Within r2SCAN ΔSCF, an O atom (neighbours Ga at 1.88 Å (which has 4 O), Ga at 1.92 Å (4 O), In at 2.21 Å (5 O), In at 2.38 Å (5 O); 2.46 Å from the defect) at an O vacancy holding one H (charge +1; as H on metal; the missing O was bonded to 1 In, 2 Ga and 1 Zn; nearest metals Ga at 1.9 Å, In at 2.4 Å, Zn at 2.5 Å, Ga at 2.6 Å and Ga at 3.5 Å) in amorphous InGaZnO_x (In/Ga/Zn molar ratio 3/2/1) (remark: not checked against measurements; a learned potential made the glass; without the cell's charged background, about 0.2 eV higher per unit of positive charge) is found to have an O 1s chemical shift in binding energy, referenced to the average of all O sites in the defect-free film of 1.31 eV.
Boron incorporated on the silicon sublattice neighboring magnesium incorporated on the silicon sublattice in 4H-SiC in #186 (4H polytype, charge -2, spin 1/2, on the quasi-cubic site of Si and the quasi-cubic site of Si, about C1 symmetry, nucleus: C with 1 B at 1.78 Å and 3 Si at 1.88 to 1.90 Å, 2.63 Å from the atom with the most spin) was studied in HSE06, where its A(¹³C) principal value (smallest in magnitude) equals 45.2 MHz, its A(¹³C) principal value (second largest in magnitude) equals 45.3 MHz, its largest-magnitude principal value of the ¹³C hyperfine tensor equals 70.0 MHz and its core-polarization contribution to the ¹³C isotropic hyperfine coupling constant equals -8.25 MHz.
Au in #225 (in tension along [100], other stresses relaxed) was studied in PBEsol (remark: past the first instability in r2SCAN), where its true stress at 7.5% elongation equals 4.47 GPa.
Within HSE06, calcium incorporated on the aluminum sublattice neighboring the hydrogen interstitial in corundum (Al₂O₃) (charge -1, spin 1/2, about C1 symmetry, nucleus: O with 4 Al at 1.86 to 1.98 Å and 1 H at 2.06 Å, 2.06 Å from the atom with the most spin, the lower in isotropic coupling's size of 2 such) (remark: this charge is never the stable one) is found to have a p-orbital spin population in the atom's PAW sphere of 0.039 electrons.
Within r2SCAN, C on O's site in MgAl2O4 spinel in Fd-3m (remark: the spin is unsure) is found to have a N_unpaired (q = +6) of 0.0.
Rhodium incorporated on the nickel sublattice in Ni₂Al₃ in #164 (rich limits set by the pure elements or spontaneous vacancies, ignoring other compounds) was studied in r2SCAN (remark: not checked against measurements), where its solution energy of Rh under Ni-rich conditions, relative to bulk Rh equals -0.56 eV and its solution energy of Rh under Al-rich conditions, relative to bulk Rh equals -2.15 eV.
A Ti atom (in C9H21O3Ti; bonded to 3 O, and to Si of the surface) of the adsorbed product of the step Si-H* + Ti(OiPr)4 → Si-Ti(OiPr)3* + iPrOH on (2×1)-reconstructed Si₀.₅Ge₀.₅(100) with each dimer atom capped by a single H (coverage 0.82 per nm²) was studied in PBEsol ΔSCF on r2SCAN+rVV10 geometries (remark: its lab check passed, but had no case like this; one random arrangement of the alloy; its calibration, in a metal, may not carry over; the product may have lower forms; less sure, as electrons probably drifted into a level that the hole pulls down; less sure for a transition metal in a compound), where its Ti 2p3/2 BE (vs. E_vac of the adsorbate-free surface, one-point calibration to experiment) equals 460.74 eV.
Carbon incorporated on the oxygen sublattice neighboring lanthanum incorporated on the zirconium sublattice in ordered Hf₀.₅Zr₀.₅O₂ in #7 (polar orthorhombic phase, Hf and Zr in alternate (001) planes, charge 0, spin 1/2, on the O site with 1 Hf and 2 Zr at a mean 2.11 Å, about C1 symmetry, nucleus: O with 1 C at 1.44 Å, 2 Hf at 2.28 to 2.37 Å and 2 Zr at 2.37 to 2.38 Å, 1.44 Å from the atom with the most spin) was studied in HSE06, where its p-orbital spin population in the atom's PAW sphere equals 0.062 electrons.